{"formula": "hydroxylated monoclinic HfO2(-111), with 2.3 terminal OH and 2.3 bridging OH per nm²", "case": "surface Hf atom (bonded to 6 O, and to O of the adsorbate; 1.6 Å below the adsorbate-free surface's top heavy atom) beside the adsorbed product of the step Ru(dmbd)(CO)3 → Ru(dmbd)(CO)2* + CO (dmbd = 2,3-dimethylbutadiene), coverage 0.76 per nm²", "xc": "PBEsol ΔSCF on r2SCAN+rVV10 geometries", "remark": "its lab check passed, but had no case like this; its calibration, in a metal, may not carry over; the product may have lower forms; less sure for a transition metal in a compound", "BE(Hf 4f7/2) relative to E_vac of the surface prior to adsorption (single-line experimental calibration) [eV]": 21.24}